Crystal & Space group & Method & Coherence fraction κ_C/κ_L at 300 K (r2SCAN+U, BTE) [%] & Mean relative phonon linewidth at 300 K (r2SCAN+U) [%] \\
\hline
CaNiCrO(PO₄)₂ & No. 62 & Boltzmann equation in r2SCAN+U & 26.76 & 3.1 \\